DFT results

DFT-HSE06 predicts that intermetallic Ba4Pt in Pm-3m, no. 221 (biaxially strained by +0.75% in the (001) plane) has a computed band gap Eg of 0.0 eV.
optB88-vdW predicts that SbNSe in P2_1/c, no. 14 (biaxially strained by +2% in the (001) plane) has a conduction-band effective mass of 0.64 m_e.